formula; case; functional; remark; result
low-density a-InGaZnO4 model with ρ = 5.24 g·cm⁻³; "O atom (bonded to 1 Ga and 2 Zn; 3.80 Å from the defect) at interstitial H (charge -1; as H on metal; nearest metals Ga at 1.6 Å, Zn at 2.4 Å, Zn at 2.4 Å, Zn at 2.8 Å and In at 3.0 Å)"; LAK on r2SCAN geometries; "such values missed their lab check; a learned potential made the glass; usually not the lowest form at this charge"; oxygen-17 quadrupolar coupling C_Q 4.04 MHz
amorphous In-Ga oxide (In:Ga = 1:1); "O atom (bonded to 1 In and 2 Ga; 3.31 Å from the defect) at an O vacancy holding one H (charge +1; as H on metal; the missing O was bonded to 3 In; nearest metals In at 2.0 Å, In at 2.2 Å, In at 2.5 Å, Ga at 3.4 Å and In at 3.4 Å)"; r2SCAN meta-GGA; "such values missed their lab check; a learned potential made the glass"; "oxygen-17 quadrupolar coupling C_Q 5.21 MHz; quadrupolar asymmetry 0.28"
amorphous indium-gallium oxide (1:2 In:Ga); O atom (bonded to 2 In and 1 Ga at 1.86 to 2.18 Å), no defects, quench #2; LAK on r2SCAN geometries; "such values missed their lab check; a learned potential made the glass"; oxygen-17 quadrupolar coupling C_Q 5.01 MHz
amorphous In-Ga-Zn oxide (In:Ga:Zn = 3:1:2); "O atom (bonded to 2 In and 1 Zn; to 2 In and 2 Zn without the defect; 3.11 Å from the defect) at an O vacancy (charge +2; the missing O was bonded to 3 In and 1 Zn; nearest metals Zn at 1.9 Å, In at 2.3 Å, In at 2.4 Å, In at 2.6 Å and In at 3.4 Å)"; LAK on r2SCAN geometries; "such values missed their lab check; a learned potential made the glass; includes a lasting rearrangement of the glass"; oxygen-17 quadrupolar coupling C_Q 4.78 MHz
amorphous In-Zn oxide (In:Zn = 1:1); "O atom (bonded to 2 In and 2 Zn; 3.44 Å from the defect) at interstitial H (charge -1; as H on metal; nearest metals In at 1.8 Å, Zn at 2.3 Å, Zn at 2.6 Å, Zn at 2.7 Å and In at 3.2 Å)"; LAK on r2SCAN geometries; "such values missed their lab check; a learned potential made the glass; usually not the lowest form at this charge"; oxygen-17 quadrupolar coupling C_Q 2.70 MHz
amorphous phase of In-Ga-Zn-O with 1:3:2 cation stoichiometry; "O atom (bonded to 2 Ga and 1 Zn; 2.68 Å from the defect) at an O vacancy holding one H (charge +1; as H on metal; the missing O was bonded to 1 In and 2 Ga; nearest metals Ga at 1.9 Å, Ga at 1.9 Å, In at 2.7 Å, Zn at 3.4 Å and In at 3.5 Å)"; LAK on r2SCAN geometries; "such values missed their lab check; a learned potential made the glass"; oxygen-17 quadrupolar coupling C_Q 4.17 MHz
amorphous gallium-zinc oxide (5:1 Ga:Zn); "O atom (bonded to 2 Ga and 1 Zn; to 3 Ga without the defect; 3.89 Å from the defect) at interstitial H (charge +1; as a hydroxyl; nearest metals Ga at 2.5 Å, Ga at 2.5 Å, Zn at 2.5 Å, Zn at 2.5 Å and Ga at 2.6 Å)"; r2SCAN meta-GGA; "such values missed their lab check; a learned potential made the glass; includes a lasting rearrangement of the glass; the sign means little, as η is near 1"; "oxygen-17 quadrupolar coupling C_Q -4.94 MHz; quadrupolar asymmetry 0.97"
amorphous phase of In-Ga-Zn-O with 2:1:1 cation stoichiometry; "O atom (bonded to 4 In; 3.96 Å from the defect) at interstitial H (charge +1; as a hydroxyl; nearest metals Zn at 2.5 Å, In at 2.5 Å, In at 2.6 Å, Ga at 2.7 Å and In at 3.1 Å)"; r2SCAN meta-GGA; "such values missed their lab check; a learned potential made the glass"; "oxygen-17 quadrupolar coupling C_Q -1.78 MHz; quadrupolar asymmetry 0.86"